ZrTiSn2S8 [P2/m], +1.6% biaxial strain in the (001) plane, other dimensions held by PBE+D3(BJ) → density of states within about 0.4 eV of the Fermi level 0.174 states/eV per atom, energy relative to the unstrained cell 4.784 meV/atom, mean in-plane stress, positive in tension 2.311 GPa